wurtzite AlP (P63mc), +3% uniaxial strain along [11-20], other dimensions held | LDA (VWN) | calculated energy band gap: 1.51 eV; vs experimental value: unstrained AlP (F-43m): band gap 2.4 eV (300 K)